Computed values

[Boltzmann equation in PET-MAD, on a structure that the potential relaxed and DFT didn't] CsKAl2O4 [Pbca, No. 61], temperature: 300: share of the lattice thermal conductivity that is tunnelling between modes at 300 K by the Boltzmann equation in a learned potential = 50.14 %, share of the heat-carrying phonons' scattering that is by four-phonon collisions at 300 K by the Boltzmann equation in a learned potential = 11.7 %, free path beyond which half of the heat is carried at 300 K by the Boltzmann equation in a learned potential = 1.7 nm, lattice thermal conductivity along a at 300 K by the Boltzmann equation in a learned potential = 2.07 W/(m K), lattice thermal conductivity along b at 300 K by the Boltzmann equation in a learned potential = 2.16 W/(m K), lattice thermal conductivity along c at 300 K by the Boltzmann equation in a learned potential = 2.00 W/(m K)
[Boltzmann equation in PET-MAD, on a structure that the potential relaxed and DFT didn't] LaMoN3 [C2/c], temperature: 300: share of the lattice thermal conductivity that is tunnelling between modes at 300 K by the Boltzmann equation in a learned potential = 10.56 %, share of the heat-carrying phonons' scattering that is by four-phonon collisions at 300 K by the Boltzmann equation in a learned potential = 7.0 %, free path beyond which half of the heat is carried at 300 K by the Boltzmann equation in a learned potential = 9.4 nm, lattice thermal conductivity along a at 300 K by the Boltzmann equation in a learned potential = 2.26 W/(m K), lattice thermal conductivity along b at 300 K by the Boltzmann equation in a learned potential = 2.49 W/(m K), lattice thermal conductivity along c at 300 K by the Boltzmann equation in a learned potential = 3.69 W/(m K)
[Boltzmann equation in PET-MAD, on a structure that the potential relaxed and DFT didn't] LaBO3 [Pnma], temperature: 300: share of the lattice thermal conductivity that is tunnelling between modes at 300 K by the Boltzmann equation in a learned potential = 9.73 %, share of the heat-carrying phonons' scattering that is by four-phonon collisions at 300 K by the Boltzmann equation in a learned potential = 6.1 %, free path beyond which half of the heat is carried at 300 K by the Boltzmann equation in a learned potential = 13.0 nm, lattice thermal conductivity along a at 300 K by the Boltzmann equation in a learned potential = 3.04 W/(m K), lattice thermal conductivity along b at 300 K by the Boltzmann equation in a learned potential = 3.33 W/(m K), lattice thermal conductivity along c at 300 K by the Boltzmann equation in a learned potential = 3.64 W/(m K)
[Boltzmann equation in PET-MAD, on a structure that the potential relaxed and DFT didn't] Rb2WO2F4 [Cm, No. 8], temperature: 300: share of the lattice thermal conductivity that is tunnelling between modes at 300 K by the Boltzmann equation in a learned potential = 25.00 %, share of the heat-carrying phonons' scattering that is by four-phonon collisions at 300 K by the Boltzmann equation in a learned potential = 21.0 %, free path beyond which half of the heat is carried at 300 K by the Boltzmann equation in a learned potential = 4.6 nm, lattice thermal conductivity along a at 300 K by the Boltzmann equation in a learned potential = 0.73 W/(m K), lattice thermal conductivity along b at 300 K by the Boltzmann equation in a learned potential = 0.75 W/(m K), lattice thermal conductivity along c at 300 K by the Boltzmann equation in a learned potential = 0.65 W/(m K)